{"formula": "Ca2SiGeO6", "sg": "Fm-3m", "xc": "WC", "hole effective mass mh* harmonically averaged over directions [m_e]": 0.886}
{"formula": "cadmium magnesium sulfide (CdMg2S3)", "sg": "Cc", "xc": "DFT (PBEsol)", "ΔEf [eV/atom]": -1.16}